Q: What does PBE give for Cs5 Mn1 S4 (I-4)?
A: The V/N is 40 Å3/atom.

Task: estimate the r²SCAN result for Gd1 H4 Rh3 (Pm-3n).
Answer: V/N 10 Å3/atom

Task: estimate the r2SCAN+rVV10 result for Br6 Mg1 Pd1 (Pnn2).
Answer: V/N 27 Å3/atom

Task: estimate the r2SCAN+rVV10 result for Ni1 O2 Rb1 (C2/m).
Answer: V/N 19 Å3/atom

Task: estimate the PBE result for Na1 O2 Sb1 (I-4).
Answer: V/N 23 Å3/atom

Q: What does PBE give for TaRh2B2 (P31) (no spin)?
A: The V/N is 12 Å3/atom.

Task: estimate the r²SCAN result for In2 Sc3 Zr15 (Pm).
Answer: V/N 23 Å3/atom

Q: What does r²SCAN give for Re1 Tc3 (P6_3/mmc)?
A: The V/N is 14 Å3/atom.